First-principles data

[PET-OMAD-S (machine-learned potential)] tetragonal ZrTiPt₂Pd₄ (P4/mmm): mixing energy relative to ZrPtPd₂ and TiPtPd₂ in the P4/mmm structure = 6.128 meV atom⁻¹